{"compound": "Ga2CdO4", "space_group": "P-42m", "measured": "Ga2CdO4 (cubic): formation enthalpy -1355.6 kJ/mol (298 K)", "method": "RPA@r2SCAN", "formation energy [eV/atom]": -1.79}